r2SCAN+rVV10 predicts that HfCl4 adsorbed on a full inhibitor layer of aniline (bound by aniline → C6H6N* + H*; 2.7 per nm²) on NiSi(010) without adsorbates, in the Pnma convention that takes b as the shortest axis (surface cell area 1.13 nm²) (remark: the slab has a lower form) has a shortest distance from the molecule's Cl to the surface's Ni of 2.42 Å, a shortest distance from the molecule's Hf to an inhibitor's H of 2.09 Å, a shortest distance from the molecule's Hf to the surface's Si of 2.83 Å, a height of the precursor's Hf above the undisturbed layer's top heavy atom of -1.9 Å and a net Bader charge of the adsorbed molecule of -0.33 e.